Calculated properties

Formula  System  Method  Remark  Result
excess Si atom in non-crystalline Ta4N  geometry-optimized from the largest cavities, site average  DFT-r2SCAN  this method missed its lab check; a learned potential made the glass; single hops understate the barrier to diffusion  barrier of the easiest single hop 2.20 eV; solution energy at the easiest hop's saddle (against bulk Si) 0.81 eV
an extra Al atom in amorphous W36Si14N50  relaxed from the largest voids, mean over sites  RPBE on r2SCAN geometries  the same calculation in r2SCAN missed its lab check; a learned potential made the glass; the glass settled further at some sites; single hops understate the barrier to diffusion  barrier of the easiest single hop 1.20 eV; solution energy at the easiest hop's saddle (against bulk Al) 0.45 eV
excess Sb atom in non-crystalline Zr61Ni39  geometry-optimized from the largest cavities, site average  RPBE on r2SCAN geometries  the same calculation in r2SCAN missed its lab check; a learned potential made the glass; single hops understate the barrier to diffusion  barrier of the easiest single hop 1.15 eV
excess Rh atom in non-crystalline Ta4N  geometry-optimized from the largest cavities, site average  DFT-r2SCAN  this method missed its lab check; a learned potential made the glass; single hops understate the barrier to diffusion  barrier of the easiest single hop 2.28 eV; solution energy at the easiest hop's saddle (against bulk Rh) 1.13 eV
excess Cu atom in non-crystalline Ti42C17N41  geometry-optimized from the largest cavities, site average  RPBE on r2SCAN geometries  the same calculation in r2SCAN missed its lab check; a learned potential made the glass; single hops understate the barrier to diffusion  barrier of the easiest single hop 0.76 eV; solution energy at the easiest hop's saddle (against bulk Cu) 1.58 eV
excess Al atom in non-crystalline W4N  geometry-optimized from the largest cavities, site average  RPBE on r2SCAN geometries  the same calculation in r2SCAN missed its lab check; a learned potential made the glass; other atoms move most in some hops; single hops understate the barrier to diffusion  barrier of the easiest single hop 1.18 eV; solution energy at the easiest hop's saddle (against bulk Al) 1.83 eV
an extra Tl atom in amorphous Pd78Cu6Si16  relaxed from the largest voids, mean over sites  RPBE on r2SCAN geometries  the same calculation in r2SCAN missed its lab check; a learned potential made the glass; single hops understate the barrier to diffusion  barrier of the easiest single hop 0.90 eV
an extra Mo atom in amorphous Mo2C  relaxed from the largest voids, mean over sites  DFT-r2SCAN  this method missed its lab check; a learned potential made the glass; other atoms move most in some hops; single hops understate the barrier to diffusion  barrier of the easiest single hop 2.57 eV; solution energy at the easiest hop's saddle (against bulk Mo) 3.56 eV
excess Si atom in non-crystalline Ti35Al15N50  geometry-optimized from the largest cavities, site average  DFT-r2SCAN  this method missed its lab check; a learned potential made the glass; single hops understate the barrier to diffusion  barrier of the easiest single hop 1.67 eV; solution energy at the easiest hop's saddle (against bulk Si) 2.41 eV
excess Au atom in non-crystalline Pd78Cu6Si16  geometry-optimized from the largest cavities, site average  PBEsol on r2SCAN geometries  the same calculation in r2SCAN missed its lab check; a learned potential made the glass; other atoms move most in some hops; some hops end in hardly any well; single hops understate the barrier to diffusion  barrier of the easiest single hop 0.79 eV
excess Nb atom in non-crystalline Ta4N5  geometry-optimized from the largest cavities, site average  RPBE on r2SCAN geometries  the same calculation in r2SCAN missed its lab check; a learned potential made the glass; single hops understate the barrier to diffusion  barrier of the easiest single hop 1.78 eV; solution energy at the easiest hop's saddle (against bulk Nb) 1.76 eV
excess Au atom in non-crystalline TaC  geometry-optimized from the largest cavities, site average  DFT-r2SCAN  this method missed its lab check; a learned potential made the glass; the glass settled further at some sites; single hops understate the barrier to diffusion  barrier of the easiest single hop 1.48 eV; solution energy at the easiest hop's saddle (against bulk Au) 2.18 eV
an extra W atom in amorphous W4N  relaxed from the largest voids, mean over sites  PBEsol on r2SCAN geometries  the same calculation in r2SCAN missed its lab check; a learned potential made the glass; single hops understate the barrier to diffusion  barrier of the easiest single hop 1.34 eV; solution energy at the easiest hop's saddle (against bulk W) 2.95 eV
excess Rh atom in non-crystalline Ta4N5  geometry-optimized from the largest cavities, site average  PBEsol on r2SCAN geometries  the same calculation in r2SCAN missed its lab check; a learned potential made the glass; the glass settled further at some sites; single hops understate the barrier to diffusion  barrier of the easiest single hop 1.25 eV; solution energy at the easiest hop's saddle (against bulk Rh) 1.43 eV
excess Al atom in non-crystalline MoN  geometry-optimized from the largest cavities, site average  PBEsol on r2SCAN geometries  the same calculation in r2SCAN missed its lab check; a learned potential made the glass; other atoms move most in some hops; single hops understate the barrier to diffusion  barrier of the easiest single hop 1.67 eV; solution energy at the easiest hop's saddle (against bulk Al) 0.37 eV
excess Al atom in non-crystalline Mo2C  geometry-optimized from the largest cavities, site average  RPBE on r2SCAN geometries  the same calculation in r2SCAN missed its lab check; a learned potential made the glass; some hops end in hardly any well; other atoms move most in some hops; single hops understate the barrier to diffusion  barrier of the easiest single hop 1.58 eV; solution energy at the easiest hop's saddle (against bulk Al) 2.46 eV